Calculated properties

* MgVN2 [R-3m], (11-20) surface, 5.8 Å film: PBEsol magnetization M 0.0 μB/atom
* tetragonal HfMoO4 [I4_1/amd]: N12 magnetization M 0.3 μB/atom